Simulation summary

Calculations on YGa<sub>2</sub>AlN<sub>4</sub> in No. 25 with GGA-PBEsol yield an energy at which optical absorption first reaches 10 per micrometre of 3.111 eV, a reflectance (589 nm) of 23.67 %, a 589 nm refractive index of 2.894, an optical constant k at λ = 589 nm of 0.039, a 193 nm refractive index of 2.092 and an optical constant k at λ = 193 nm of 1.793. Calculations on the (101) SrB<sub>2</sub>C<sub>2</sub> surface in No. 140 (8.9 Å slab) with HISS yield an electron affinity χ of 2.76 eV. Calculations on Zr<sub>2</sub>MnRh in No. 123 with r²SCAN (remark: without LO-TO splitting) yield a maximum zone-center phonon frequency (no LO-TO splitting) of 270 cm-1. With GGA-PBEsol, we obtain for a substitutional Mn impurity at the Co site (MnCo) (site 1 of 2) in Ca<sub>3</sub>Co<sub>2</sub>O<sub>6</sub> in No. 167 (on 1 of 8 sublattice sites) a DOS within ~0.4 eV of E<sub>F</sub> of 0.291 states/eV per atom, a degree of spin polarisation around E<sub>F</sub> of -55.07 %, a cell spin magnetic moment of 14 μB and a largest on-site spin moment of 2.637 μB.